At the PW91 level, C54-TiSi2 (+2% biaxial strain in the (001) plane) shows an electronic density of states near the Fermi level (within about 0.2 eV) of 0.362 states/eV per atom.

According to LDA, Ca [Im-3m] has an electronic density of states near the Fermi level (within about 0.2 eV) of 1.298 states/eV per atom, an avg. Fermi velocity vF of 2.689 10⁵ m/s, a free-carrier plasma energy averaged over all directions of 2.628 eV, a directionally averaged resistivity–mean free path product of 25.43 10⁻¹⁶ Ω m² and a structural energy difference ΔE relative to the fcc phase of 10.74 meV atom⁻¹.

According to r2SCAN, Ni3Si [Pm-3m] (remark: doubtful) has an electronic density of states near the Fermi level (within about 0.2 eV) of 0.467 states/eV per atom.

At the LAK level, cubic AlAg2Sc [Fm-3m] (on the lattice of LiAg2Al) shows an electronic density of states near the Fermi level (within about 0.2 eV) of 0.334 states/eV per atom and an avg. Fermi velocity vF of 6.209 10⁵ m/s.